Task: estimate the rSCAN result for Ni4SnSiO8 in F-43m.
Answer: magnetic moment per atom 0.57 μB per atom

Q: What does HISS give for a (100) slab of monoclinic Fe₂Ir in No. 12 (4.2 Å film)?
A: The magnetic moment per atom is 2.59 μB per atom.